[r²SCAN+rVV10] amorphous CaMgSi2O6, reaction Mg-O + NH3 → Mg-NH2 + H-O of one molecule with one Mg-O bond, at one 2.1 Å bond picked for a low transition state, with the attacked Mg bonded to 5 O, and the leaving O to 1 Si, 2 Mg and 1 Ca at angles of 94°, 96° and 163° to the bond (remark: this method missed its lab check on reaction energies; a learned potential made the glass; other bonds change too; the search is unsure in glasses with a metal): E(product) − E(empty glass) − E(free molecule) = 0.40 eV
[r²SCAN+rVV10] short-circuited Pt(001)/BaTiO₃(001)/Pt(001) capacitor with a tetragonal P4mm film, 17 cation planes (TiO₂ termination), fcc Pt in-plane strained to match the film, abrupt single-domain, top-side terminal cations entirely replaced by Al, P away from the bottom interface, planes counted from that bottom interface (remark: not checked against measurements): Fermi-level density of states of cation layer 13 = 0.072 per eV per cation, Fermi-level density of states of cation layer 14 = 0.0014 per eV per cation, Fermi-level density of states of cation layer 15 = 0.13 per eV per cation, Fermi-level density of states of cation layer 16 = 0.013 per eV per cation, Fermi-level density of states of cation layer 17 = 0.0023 per eV per cation
[ωB97M-V/C-PCM//B3LYP-D4] aqueous-phase oxidation of the germanium–silicon bond in Ge(SiH₃)₃-SiH₃ (a model cluster for SiGe) using H₂O₂ as the oxidant along with NH₃, 3 more explicit waters, c(etchant) = 1 mol/L, etchant preassembled, oxidation in multiple steps (remark: this method missed its lab check): ΔG_PC relative to isolated reactants (T = 25 °C) = -360.7 kJ/mol
[r²SCAN+rVV10] α-cristobalite SiO2(101) with 4.9 single silanols per nm², band of the C-C stretch of CH bonded to two C and Ru (mixed with the bend of CH bonded to two C and Ru; the lower in wavenumber of 2 such; 2 modes per cell) at the reacting site before the step O-Ru(EtCp)* + N2H4 → O-Ru(NHNH2)* + EtCpH (earlier: Ru(EtCp)(dmpd) binds at O-H and loses dmpd as Hdmpd; dmpd = 2,4-dimethylpentadienyl), 1.6 nm² cell (remark: such values missed their lab check in r2SCAN+rVV10): min. harmonic freq. in the band = 1374 cm-1, ν̃_harm of the band's highest-wavenumber component = 1407 cm-1
[r²SCAN on HSE06 geometries] wurtzite ZnO (P63mc), Cu on Zn's site next to Na on Zn's site, charge -1, spin 1/2, about Cs symmetry, nucleus: O with 1 Cu at 1.86 Å, 2 Zn at 1.92 Å and 1 Na at 2.22 Å, 1.86 Å from the atom with the most spin (remark: in a test radical the isotropic part was over 25% off the all-electron value): a_iso(¹⁷O) = -36.1 MHz, ¹⁷O dipolar hyperfine coupling T (A∥ = a_iso + 2T) = -23.6 MHz
[harmonic transition-state theory on rev-vdW-DF2] splitting of surface-bound HCOOH into surface-bound HCOO and H on the ruthenium (0001) surface already carrying 1.3 cyclopentadienyl ligands per square nanometer, surface cell area 1.59 nm² (remark: this method missed its lab check on clean surfaces' barriers): decadic logarithm of the forward rate coefficient in s⁻¹ at 200 °C = 12.7, decadic logarithm of the forward rate coefficient in s⁻¹ at 300 °C = 12.8, decadic logarithm of the forward rate coefficient in s⁻¹ at 400 °C = 12.9, log10 of the site-normalized backward rate constant in s⁻¹ at unit coverages, 300 °C = 1.9
[HSE06] rutile titanium dioxide (P4₂/mnm), Mo_{Ti} center, charge -1, spin 3/2, about D2h symmetry, nucleus: O with 2 Ti at 1.91 Å and 1 Mo at 2.05 Å, 2.05 Å from the atom with the most spin, mean of 2 alike: oxygen-17 hyperfine interaction tensor eigenvalue closest to zero = 2.70 MHz, principal component of A(¹⁷O) with the second-largest magnitude = 4.57 MHz, principal component of A(¹⁷O) with the largest absolute value = 5.12 MHz, core-polarization contribution to the ¹⁷O isotropic hyperfine coupling constant = -0.32 MHz
[PBEsol on r²SCAN+rVV10 geometries] a free-standing (001) film of 6 cation layers cut from tetragonal (P42/nmc) HfO2, indexed on a 3.6 × 3.6 × 5.2 Å cell, with 4 H2O taken up on each face per 25 Å² cell (remark: not checked against measurements; it may have no barrier to the lower form; some molecules are loosely bound and turn easily; sensitive to the arrangement of H; only metastable): abs. face-to-face vacuum-level offset = 0.01 eV
[HSE06 on r²SCAN+rVV10 geometries] h-BN-like GaN with 16.7% In substitution on the cation sublattice, layers constrained to be planar, epitaxially strained to the (0001) plane of the wurtzite phase at +1% biaxial strain, single Ga₄₀In₈N₄₈ SQS (remark: not checked against measurements): anion-aligned VBM shift from the wurtzite film = 0.14 eV, CBM relative to the wurtzite film's CBM (anion-aligned) = 0.23 eV
[scalar-relativistic r²SCAN] free pair of neutral rhenium and osmium atoms, lowest-energy state found, classical scattering from the repulsive branch, Re incident on Os at rest, as a function of laboratory energy (remark: not checked against measurements): nuclear stopping cross section at 198 eV = 502 eV Å², nuclear stopping cross section at 594 eV = 1050 eV Å², nuclear stopping cross section at 1979 eV = 2150 eV Å², nuclear stopping cross section at 5937 eV = 3820 eV Å²
[HISS] C (Fd-3m), S on C's site next to a vacancy of C, net spin 1 μB at charge -1 and 0 μB at charge -2 (remark: such values missed their lab check): emission linewidth at 0 K for electron capture by the -1 charge state = 0.24 eV, free-to-bound emission linewidth at 0 K (hole capture in charge state -2) = 0.29 eV
[DD-r²SCAN] HfZrO₄ (HZO) (Pc), Hᵢ–W_{Hf} pair, spin state with total moment 1 μB for defect charge +2 and 2 μB for defect charge +1, metastable form of the defect at charge +2 (remark: the pair isn't bound at some charges; such barriers missed their lab check, and real ones can be far lower): classical e⁻ capture barrier (CCD curve crossing, q_initial = +2) = 1.36 eV, activation barrier for capture of an electron at charge +2, Marcus model = 1.24 eV
[BEEF-vdW on rescaled rev-vdW-DF2 geometries] one magnesium atom incorporated substitutionally on the silicon sublattice of TiSi₂ (C54 phase) 2.8 Å below the Si/Ti-terminated (131) surface, crystal axes a, b, c in order of increasing length (remark: the same calculation in rev-vdW-DF2 missed its lab check on pure metals): substitutional energy of Mg at the Si site (μ_Mg and μ_Si from the pure solids) = 1.57 eV, seg. energy (ref. like site at depth 4.6 Å, negative favors this site) = -0.03 eV
[harmonic transition-state theory on optB88-vdW//rev-vdW-DF2] reaction MoCp2Cl2* + H* → MoCpCl2* + CpH* on Mo(110) (remark: the same calculation in rev-vdW-DF2 missed its lab check on barriers; the barrier may be far too high, as the path may not begin at the reactant's lowest pose; only an estimate, as no saddle converged; further bonds break past the saddle): log10 k_fwd (s⁻¹ per site, unit coverages) at 200 °C = 2.4, log10 k_fwd (s⁻¹ per site, unit coverages) at 300 °C = 4.2, log10 k_fwd (s⁻¹ per site, unit coverages) at 400 °C = 5.6, log10 of the site-normalized backward rate constant in s⁻¹ at unit coverages, 300 °C = -14.3
[ωB97X-D3(BJ)] the gas-phase oxidative addition Ru(acac)2(CO) + HI → RuH(acac)2I(CO), acac: acetylacetonate (remark: a species has a lower, rearranged form): Hirshfeld partial charge on Ru in the reaction product = 0.47 e
[rev-vdW-DF2] Hf(CH₃)₂(a) + H(a) → Hf(CH₃)(a) + CH₄(a) step on the Si termination of HfSi(210) (axis lengths b < c < a) (remark: the saddle is only one stage's, and another may be higher; DFT didn't follow the whole path): Hf-C separation at the saddle point for the dissociating bond = 2.41 angstrom, d(C–H) at the transition state for the incipient bond = 1.43 angstrom, modulus of the imaginary harmonic frequency of the transition structure on a rigid slab = 1053 cm-1, transition-state net Bader charge of the adsorbate = 0.12 e, ΔZPE‡ (forward) = 0.01 eV